* Sr2MgSb2 (Cmc21, #36), (110) surface plane, 9.2 Å thick film: HSE06 hybrid DFT calculated minimum direct band gap 1.221 eV